DFT results

formula, system, theory, remark, biaxial strain of the α-In2Se3-type In2S3 layer [%], magnitude of the electrostatic potential step across a lone α-In2Se3-type In2S3 layer on this lattice [V], SnSe2 layer biaxial strain [%]
single-layer SnSe2 stacked on polar single-layer In2S3 with the α-In2Se3 structure, "1×1 on 1×1 cells, the polar layer strained to fit", r2SCAN+rVV10, not checked against measurements, -1.34, 1.663, 0.00